DFT results

r2SCAN run on nitrogen-doped 3C-SiC (F-43m) with [N_Si] = 4.5×10²⁰ cm⁻³ (0.926% of that sublattice), periodic dopant array, charge state q = 0, cell fixed to the undoped r2SCAN lattice, local symmetry 3m, no SOC (remark: not checked against measurements) finished: v_doped/v_undoped (conduction band velocity, supercell folding corrected, at the filling level for one electron per dopant) = 0.91, spectral weight retained by the unfolded CB at the energy that one electron per dopant would fill it to = 87 %, nitrogen admixture in the conduction band at the level reached if each dopant gave one electron = 3.0 %, contribution of the replaced host atom to the conduction band before doping, at the Fermi level for one electron per dopant = 0.6 %
TASK on r2SCAN geometries run on P6₃mc phase of GaN with 2.08% of its nitrogen atoms replaced by silicon (9.2×10²⁰ cm⁻³), neutral dopants arranged periodically, fixed undoped r2SCAN cell, without spin-orbit interaction (remark: not checked against measurements) finished: band velocity relative to the undoped band's (corrected for the array's band folding, valence band, at the level that one hole per dopant would reach) = 0.91, spectral weight retained by the unfolded valence band at the level one hole per dopant would reach = 73 %, share of the band on Si (valence band, at the level that one hole per dopant would reach) = 0.6 %, share of the band on the replaced atom before doping (valence band, at the level that one hole per dopant would reach) = 1.6 %
HSE06 on r2SCAN geometries run on In2O3 (cubic, Ia-3) with 6.25% Sn occupancy of the In sublattice (1.9×10²¹ cm⁻³), ordered array of neutral impurities, 6 nearest-neighbor O, pure host's r2SCAN lattice, local symmetry -3, spin-orbit coupling neglected (remark: not checked against measurements; another form is close in energy, and other methods may prefer it) finished: carrier group velocity at the Fermi surface divided by that of the pristine host band, corrected for the array's zone folding = 1.03, unfolded-band spectral weight at k_F = 98 %, Sn band character at E_F = 4.8 %, percentage contribution of the replaced atom to the undoped band at the Fermi level = 3.4 %
r2SCAN run on Ca-substituted ZnO (P63mc, Zn-site dopant fraction 6.25%, dopant concentration 2.6×10²¹ cm⁻³), neutral dopants arranged periodically, fixed undoped r2SCAN cell, without spin-orbit interaction (remark: not checked against measurements) finished: v_doped/v_undoped (conduction band velocity, supercell folding corrected, at the filling level for one electron per dopant) = 1.01, spectral weight retained by the unfolded CB at the energy that one electron per dopant would fill it to = 93 %, calcium admixture in the conduction band at the level reached if each dopant gave one electron = 0.8 %, contribution of the replaced host atom to the conduction band before doping, at the Fermi level for one electron per dopant = 2.6 %
TASK on r2SCAN geometries run on F-substituted ZnO (P63mc, O-site dopant fraction 6.25%, dopant concentration 2.6×10²¹ cm⁻³), neutral dopants arranged periodically, fixed undoped r2SCAN cell, without spin-orbit interaction (remark: not checked against measurements) finished: carrier group velocity at the Fermi surface divided by that of the pristine host band, corrected for the array's zone folding = 0.99, unfolded-band spectral weight at k_F = 96 %, F band character at E_F = 2.4 %, percentage contribution of the replaced atom to the undoped band at the Fermi level = 3.6 %
LAK on r2SCAN geometries run on antimony-doped 4H-SiC (P6_3mc) with [Sb_C] = 7.6×10²⁰ cm⁻³ (1.56% of that sublattice), periodic supercell, dopant charge state q = 0, h site next to 4 Si, undoped r2SCAN cell parameters, site point group 3m, SOC not included (remark: not checked against measurements; another form is close in energy, and other methods may prefer it) finished: carrier group velocity at the Fermi surface divided by that of the pristine host band, corrected for the array's zone folding = 0.96, unfolded-band spectral weight at k_F = 93 %, Sb band character at E_F = 3.3 %, percentage contribution of the replaced atom to the undoped band at the Fermi level = 0.3 %
r2SCAN run on cubic SiC (3C, F-43m) with 3.12% of the silicon atoms replaced by bismuth (1.5×10²¹ cm⁻³), neutral dopants arranged periodically, fixed undoped r2SCAN cell, without spin-orbit interaction (remark: not checked against measurements) finished: carrier group velocity at the Fermi surface divided by that of the pristine host band, corrected for the array's zone folding = 0.98, unfolded-band spectral weight at k_F = 97 %, Bi band character at E_F = 4.7 %, percentage contribution of the replaced atom to the undoped band at the Fermi level = 2.3 %
HSE06 on r2SCAN geometries run on Sr-substituted ZnO (P63mc, Zn-site dopant fraction 2.78%, dopant concentration 1.2×10²¹ cm⁻³), neutral dopants arranged periodically, fixed undoped r2SCAN cell, without spin-orbit interaction (remark: not checked against measurements) finished: v_doped/v_undoped (conduction band velocity, supercell folding corrected, at the filling level for one electron per dopant) = 1, spectral weight retained by the unfolded CB at the energy that one electron per dopant would fill it to = 95 %, strontium admixture in the conduction band at the level reached if each dopant gave one electron = 0.5 %, contribution of the replaced host atom to the conduction band before doping, at the Fermi level for one electron per dopant = 1.3 %